Simulation summary

When F-43m BP with [Se_P] = 1.3×10²¹ cm⁻³ (3.12% of P sites) (periodic array of neutral dopants, at the undoped r2SCAN lattice, site symmetry -43m) is calculated with r2SCAN (remark: not checked against measurements), the mean Se nearest-neighbour bond length is 2.076 Å, the off-centre displacement of selenium is 0.00 Å and the average distance from the original host atom to its nearest neighbors before substitution is 1.964 Å.